First-principles data

Calculations on the gas-phase dissociative electron attachment e⁻ + Al(OAc)2 → Al(OAc) + OAc⁻ with PBE0-D3(BJ)//ωB97X-D3(BJ) (remark: not checked against measurements) yield a thermochemical threshold energy at 0 K of 0.79 eV.
Calculations on an O atom (bonded to 1 In and 2 Zn; to 1 In, 1 Ga and 1 Zn without the defect; 2.44 Å from the defect) at an O vacancy holding one H (charge -1; as H on metal; the missing O was bonded to 2 Ga and 1 Zn; nearest metals Ga at 1.6 Å, Zn at 2.0 Å, In at 3.0 Å, Zn at 3.2 Å and Zn at 3.4 Å) in amorphous In-Ga-Zn oxide (In:Ga:Zn = 1:1:2) with HSE06 on r²SCAN geometries (remark: such values missed their lab check; a learned potential made the glass; it may ionize in a larger cell; metals trap two of the electrons, and in HSE06 such forms are almost never as stable as charge +1; includes a lasting rearrangement of the glass) yield a quadrupole coupling C_Q of ¹⁷O of 5.91 MHz.
Calculations on N in an interstitial position next to N in an interstitial position in monoclinic HfO$_{2}$ (charge -1, spin 1/2, about Ci symmetry, nucleus: Hf with 7 O at 2.09 to 2.35 Å and 2 N at 2.12 to 2.82 Å, 2.12 Å from the atom with the most spin, mean of 2 alike) with DD-PBE0 on HSE06 geometries yield a net spin on the atom (in its Voronoi cell) of 0.070 electrons.
With ωB97M-V//ωB97X-D3(BJ), we obtain for the gas-phase DEA reaction ZrOCl$_{2}$ + e⁻ → ZrOCl + Cl⁻ (remark: not checked against measurements) a thermochemical threshold energy at 0 K of 1.54 eV.